DFT results

| formula | symmetry | theory | result | observed |
|---|---|---|---|---|
| FeCl2 | C2/m | r2SCAN+U+rVV10 | density ρ 3.25 g/cc; formation energy ΔE_cp relative to the most competing phases -264 meV atom⁻¹ | FeCl2 (lawrencite, R-3m): density 3.16 g/cm³ (specific gravity) |
| tetragonal CsPRh | P4/nmm, #129 | PBE | density ρ 4.56 g/cc; E_coh 3.95 eV/atom; DOS(E_F) 0.66 per eV per atom | - |